{"compound": "indium gallium oxide (amorphous, 3 In per 1 Ga)", "system": "Ga atom (bonded to 4 O; 2.99 Å from the defect) at an O vacancy (charge 0; the missing O was bonded to 3 In; nearest metals In at 1.6 Å, In at 2.2 Å, In at 2.6 Å, In at 2.8 Å and Ga at 3.0 Å)", "method": "DFT-r2SCAN", "remark": "such values missed their lab check; a learned potential made the glass", "⁷¹Ga C_Q [MHz]": 8.0, "η (EFG)": 0.35}
{"compound": "a-InGaZnO (In:Ga:Zn = 1:2:1)", "system": "Ga atom (neighbours O at 1.85, 1.92 and 1.92 Å; H at 1.53 Å; nearest metal Ga at 2.94 Å; 1.53 Å from the defect) at interstitial H (charge -1; as H on metal; nearest metals Ga at 1.5 Å, Zn at 2.3 Å, Ga at 3.1 Å, Ga at 3.2 Å and Ga at 3.2 Å)", "method": "DFT-r2SCAN", "remark": "such values missed their lab check; a learned potential made the glass; usually not the lowest form at this charge", "⁷¹Ga C_Q [MHz]": -34.2, "η (EFG)": 0.65}
{"compound": "a-InGaZnO (In:Ga:Zn = 2:1:2)", "system": "Ga atom (bonded to 4 O; 3.63 Å from the defect) at an O vacancy (charge +2; the missing O was bonded to 1 In, 1 Ga and 1 Zn; nearest metals Zn at 2.7 Å, Zn at 2.7 Å, Ga at 2.8 Å, In at 3.1 Å and Ga at 3.6 Å)", "method": "HSE06 on r²SCAN geometries", "remark": "such values missed their lab check; a learned potential made the glass; includes a lasting rearrangement of the glass", "⁷¹Ga C_Q [MHz]": 19.7}
{"compound": "indium gallium oxide (amorphous, 1 In per 2 Ga)", "system": "Ga atom (neighbours O at 1.81, 1.82, 1.85 and 1.87 Å; nearest metal Ga at 3.14 Å; 2.42 Å from the defect) at interstitial H (charge +1; as a hydroxyl; nearest metals Ga at 2.4 Å, Ga at 2.5 Å, In at 3.0 Å, Ga at 3.2 Å and Ga at 3.3 Å)", "method": "HSE06 on r²SCAN geometries", "remark": "such values missed their lab check; a learned potential made the glass; includes a lasting rearrangement of the glass", "⁷¹Ga C_Q [MHz]": 9.9, "η (EFG)": 0.73}
{"compound": "amorphous InGaZnO4 quenched at 270 K/ps", "system": "Ga atom (bonded to 4 O; 3.41 Å from the defect) at interstitial H (charge +1; as a hydroxyl; nearest metals Zn at 2.6 Å, In at 2.6 Å, In at 2.7 Å, Zn at 2.9 Å and Ga at 3.2 Å)", "method": "HSE06 on r²SCAN geometries", "remark": "such values missed their lab check; a learned potential made the glass; includes a lasting rearrangement of the glass", "⁷¹Ga C_Q [MHz]": 12.4}
{"compound": "indium gallium oxide (amorphous, 1 In per 5 Ga)", "system": "Ga atom (neighbours O at 1.86, 1.91, 1.93 and 1.98 Å; H at 1.80 Å; nearest metal Ga at 2.74 Å; 1.8 Å from the defect) at an O vacancy holding two H (charge +2; as one H on metal and a hydroxyl; the missing O was bonded to 1 In and 2 Ga; nearest metals Ga at 1.8 Å, Ga at 1.9 Å, In at 2.3 Å, Ga at 3.1 Å and Ga at 3.3 Å)", "method": "HSE06 on r²SCAN geometries", "remark": "such values missed their lab check; a learned potential made the glass", "⁷¹Ga C_Q [MHz]": 22.8, "η (EFG)": 0.15}
{"compound": "a-InGaZnO (In:Ga:Zn = 1:4:1)", "system": "Ga atom (bonded to 4 O; 3.28 Å from the defect) at interstitial H (charge +1; as a hydroxyl; nearest metals Ga at 2.2 Å, Zn at 2.4 Å, Ga at 2.7 Å, In at 2.8 Å and In at 2.9 Å)", "method": "DFT-r2SCAN", "remark": "such values missed their lab check; a learned potential made the glass", "⁷¹Ga C_Q [MHz]": 10.4, "η (EFG)": 0.54}
{"compound": "gallium zinc oxide (amorphous, 1 Ga per 1 Zn)", "system": "Ga atom (bonded to 4 O at 1.82 to 1.87 Å), defect-free, quenched sample 8", "method": "HSE06 on r²SCAN geometries", "remark": "such values missed their lab check; a learned potential made the glass", "⁷¹Ga C_Q [MHz]": 10.5}
{"compound": "amorphous Ga2O3", "system": "Ga atom (bonded to 5 O at 1.87 to 2.05 Å) (the lower in coupling of 2 such), defect-free, quenched sample 8", "method": "DFT-r2SCAN", "remark": "such values missed their lab check; a learned potential made the glass", "⁷¹Ga C_Q [MHz]": 9.2, "η (EFG)": 0.44}
{"compound": "a-InGaZnO (In:Ga:Zn = 1:1:2)", "system": "Ga atom (bonded to 4 O; 3.72 Å from the defect) at interstitial H (charge -1; as H on metal; nearest metals Zn at 1.6 Å, Ga at 1.7 Å, Ga at 3.5 Å, In at 3.5 Å and In at 3.6 Å)", "method": "HSE06 on r²SCAN geometries", "remark": "such values missed their lab check; a learned potential made the glass; usually not the lowest form at this charge; the sign means little, as η is near 1", "⁷¹Ga C_Q [MHz]": 16.5}
{"compound": "gallium zinc oxide (amorphous, 5 Ga per 1 Zn)", "system": "Ga atom (bonded to 5 O at 1.92 to 1.97 Å), defect-free, quenched sample 3", "method": "DFT-r2SCAN", "remark": "such values missed their lab check; a learned potential made the glass", "⁷¹Ga C_Q [MHz]": 13.8, "η (EFG)": 0.57}
{"compound": "gallium zinc oxide (amorphous, 1 Ga per 2 Zn)", "system": "Ga atom (bonded to 5 O; 3.96 Å from the defect) at an O vacancy (charge +2; the missing O was bonded to 4 Zn; nearest metals Zn at 2.2 Å, Zn at 2.6 Å, Zn at 2.8 Å, Ga at 3.1 Å and Zn at 3.3 Å)", "method": "DFT-r2SCAN", "remark": "such values missed their lab check; a learned potential made the glass; includes a lasting rearrangement of the glass", "⁷¹Ga C_Q [MHz]": -12.0, "η (EFG)": 0.65}
{"compound": "a-InGaZnO (In:Ga:Zn = 1:3:2)", "system": "Ga atom (bonded to 4 O; 3.53 Å from the defect) at an O vacancy (charge 0; the missing O was bonded to 2 Ga and 1 Zn; nearest metals Ga at 1.5 Å, Ga at 1.6 Å, Zn at 1.9 Å, Ga at 3.5 Å and Zn at 3.5 Å)", "method": "LAK on r²SCAN geometries", "remark": "such values missed their lab check; a learned potential made the glass", "⁷¹Ga C_Q [MHz]": 17.3}
{"compound": "a-InGaZnO (In:Ga:Zn = 2:3:1)", "system": "Ga atom (bonded to 4 O; 2.40 Å from the defect) at an O vacancy (charge +2; the missing O was bonded to 1 In and 2 Ga; nearest metals Ga at 2.3 Å, Ga at 2.4 Å, In at 2.6 Å, Zn at 2.8 Å and Ga at 3.1 Å)", "method": "DFT-r2SCAN", "remark": "such values missed their lab check; a learned potential made the glass; includes a lasting rearrangement of the glass", "⁷¹Ga C_Q [MHz]": 16.8, "η (EFG)": 0.44}
{"compound": "gallium zinc oxide (amorphous, 2 Ga per 1 Zn)", "system": "Ga atom (bonded to 4 O at 1.80 to 1.85 Å), defect-free, quenched sample 3", "method": "DFT-r2SCAN", "remark": "such values missed their lab check; a learned potential made the glass", "⁷¹Ga C_Q [MHz]": 10.7, "η (EFG)": 0.14}
{"compound": "indium gallium oxide (amorphous, 2 In per 1 Ga)", "system": "Ga atom (bonded to 5 O; 3.57 Å from the defect) at an O vacancy (charge +2; the missing O was bonded to 3 In; nearest metals In at 2.3 Å, In at 2.6 Å, Ga at 2.9 Å, In at 3.3 Å and Ga at 3.4 Å)", "method": "LAK on r²SCAN geometries", "remark": "such values missed their lab check; a learned potential made the glass", "⁷¹Ga C_Q [MHz]": 14.9}
{"compound": "a-InGaZnO (In:Ga:Zn = 2:1:3)", "system": "Ga atom (bonded to 4 O; 3.82 Å from the defect) at an O vacancy (charge 0; the missing O was bonded to 3 In and 1 Zn; nearest metals Zn at 1.9 Å, In at 1.9 Å, In at 2.1 Å, In at 2.3 Å and Ga at 3.3 Å)", "method": "LAK on r²SCAN geometries", "remark": "such values missed their lab check; a learned potential made the glass", "⁷¹Ga C_Q [MHz]": -13.2}
{"compound": "amorphous In-Ga oxide (In:Ga = 1:1)", "system": "Ga atom (bonded to 4 O; 3.95 Å from the defect) at an O vacancy holding one H (charge -1; as H on metal; the missing O was bonded to 2 In and 1 Ga; nearest metals Ga at 1.9 Å, In at 2.3 Å, In at 2.5 Å, In at 3.6 Å and Ga at 3.7 Å)", "method": "HSE06 on r²SCAN geometries", "remark": "such values missed their lab check; a learned potential made the glass; it may ionize in a larger cell; metals trap two of the electrons, and in HSE06 such forms are almost never as stable as charge +1", "⁷¹Ga C_Q [MHz]": -21.6}
{"compound": "a-InGaZnO (In:Ga:Zn = 1:1:4)", "system": "Ga atom (bonded to 4 O; 2.35 Å from the defect) at interstitial H (charge -1; as a hydroxyl; nearest metals Ga at 2.4 Å, Ga at 2.6 Å, Ga at 2.6 Å, Zn at 2.7 Å and Zn at 2.8 Å)", "method": "LAK on r²SCAN geometries", "remark": "such values missed their lab check; a learned potential made the glass; it may ionize in a larger cell; metals trap two of the electrons, and in HSE06 such forms are almost never as stable as charge +1; includes a lasting rearrangement of the glass", "⁷¹Ga C_Q [MHz]": -8.5}
{"compound": "gallium zinc oxide (amorphous, 1 Ga per 5 Zn)", "system": "Ga atom (bonded to 4 O; 3.24 Å from the defect) at an O vacancy (charge +2; the missing O was bonded to 4 Zn; nearest metals Zn at 2.1 Å, Zn at 2.4 Å, Zn at 2.6 Å, Zn at 3.0 Å and Ga at 3.2 Å)", "method": "DFT-r2SCAN", "remark": "such values missed their lab check; a learned potential made the glass; includes a lasting rearrangement of the glass", "⁷¹Ga C_Q [MHz]": -19.2, "η (EFG)": 0.72}
{"compound": "a-InGaZnO (In:Ga:Zn = 1:3:6)", "system": "Ga atom (neighbours O at 1.83, 1.88 and 1.94 Å; H at 1.57 Å; nearest metal Zn at 3.04 Å; 1.57 Å from the defect) at an O vacancy with one H 4.2 Å away (charge -1; as H on metal; the missing O was bonded to 1 Ga and 3 Zn; the metals nearest to the vacant site are Zn at 1.4 Å, Zn at 1.4 Å, Zn at 1.6 Å, Zn at 3.4 Å and Zn at 3.4 Å)", "method": "HSE06 on r²SCAN geometries", "remark": "such values missed their lab check; a learned potential made the glass; metals trap two of the electrons, and in HSE06 such forms are almost never as stable as charge +1", "⁷¹Ga C_Q [MHz]": 24.6, "η (EFG)": 0.62}
{"compound": "a-InGaZnO (In:Ga:Zn = 3:2:1)", "system": "Ga atom (bonded to 5 O; 3.06 Å from the defect) at interstitial H (charge -1; as H on metal; nearest metals In at 1.8 Å, Ga at 2.5 Å, Zn at 2.7 Å, In at 3.0 Å and Ga at 3.1 Å)", "method": "LAK on r²SCAN geometries", "remark": "such values missed their lab check; a learned potential made the glass; usually not the lowest form at this charge", "⁷¹Ga C_Q [MHz]": 26.3}